Computed values

MN12-SX run on Zr₂Cu₂GeSiP₂ in P-4m2, tetragonal finished: computed band gap = 0.00 eV
M06-HF run on Mg₄Zn₂S₄TeSe in Cm, monoclinic finished: computed band gap = 7.87 eV
HSE06 run on HfNbCN in I41md finished: computed band gap = 0.00 eV
HSE06 run on CuInAl₃GaO₈ in R3m, rhombohedral finished: computed band gap = 1.45 eV
DSH run on IBr in Cmcm finished: computed band gap = 2.85 eV
PBEsol run on GeGa₂O₄ in Ama2, orthorhombic, biaxial ε∥ = -1%, (010) plane finished: computed band gap = 3.34 eV
HSE06 run on MgCdZn₄Se₂Te₄ in C222, orthorhombic finished: computed band gap = 2.07 eV
BLYP run on high-temperature hexagonal BaAl₂O₄, [1-100] axis strained by +1.5%, remaining dimensions unchanged finished: computed band gap = 4.15 eV; vs observed: unstrained BaAl2O4 (P63): band gap 5.8 eV (approximate)